{"compound": "vacuum-separated Hf0.5Zr0.5O2 (100) slab containing 6 cation layers and constructed from the monoclinic structure (space group P21/c)", "system": "alternating Hf/Zr layers, coverage of 1 HF per 27 Å² surface cell on each side", "method": "LDA on r2SCAN+rVV10 geometries", "remark": "not checked against measurements", "surface formation energy (mean of both faces, relative to the crystal and free HF at 0 K) [J/m2]": 0.4, "relative energy (references: bulk monoclinic P21/c and free HF, 0 K) [meV per cation]": 128.2, "ΔE_ads per HF vs. the bare slab (exothermic if negative) [eV]": -2.515}
{"compound": "free-standing (110) slab of polar orthorhombic (Pca21) ZrO2 with 8 cation layers", "system": "c-axis polarization, 2 H2O added to each side of the slab, in-plane cell area 37 Å²", "method": "one-shot HSE06 on r2SCAN+rVV10 orbitals and geometries", "remark": "the same calculation in r2SCAN+rVV10 missed its lab check", "surface formation energy (mean of both faces, relative to the crystal and free H2O at 0 K) [J/m2]": 0.1, "ΔE_ads per H2O vs. the bare slab (exothermic if negative) [eV]": -1.699}
{"compound": "t-HfO2 (112) slab in vacuum (P42/nmc, 8 cation layers)", "system": "planes indexed using lattice constants 3.6, 3.6, 5.2 Å, after adsorption of 1 H2O on each face of the 36 Å² cell", "method": "LDA on r2SCAN+rVV10 geometries", "remark": "the same calculation in r2SCAN+rVV10 missed its lab check; it may have no barrier to the lower form; only metastable", "surface formation energy (mean of both faces, relative to the crystal and free H2O at 0 K) [J/m2]": 0.8, "ΔE_ads per H2O vs. the bare slab (exothermic if negative) [eV]": -2.628}